First-principles data

When Co3NiTi4 (space group Im-3m) is calculated with PBE, the magnetic moment is 0.27 μB per atom.
When KNi3F7 (space group Imma) is calculated with r2SCAN, the magnetic moment is 0.00 μB per atom.
We ran r2SCAN on Co2RhO4 (space group Cm) and found that its magnetic moment is 0.85 μB per atom.
When V3Sb2Se3 (space group P-62m) is calculated with PBE, the magnetic moment is 0.46 μB per atom.